We ran PBE+D3(BJ) on a neutral I antisite on the Br site (I_Br) (next to 3 Sn) in Pb2SnBr2I4 (P3m1) (36-atom supercell, elemental reference states) and found that its defect formation energy is 0.28 eV.
When the (11-20) facet of ordered AlP0.5As0.5 (R3m) (17.7-Å-thick slab) is calculated with HSE06@PBE, the conduction band minimum below the vacuum level is 4.23 eV.
When a (11-20) film of MgZnSe2 (about 10 Å thick) is calculated with PBEsol, the conduction band minimum below the vacuum level is 3.70 eV.
When Fe4Co (C2/m) is calculated with CHGNet 0.3.0 (machine-learned potential), the mean atomic volume is 11.0 Å³/atom.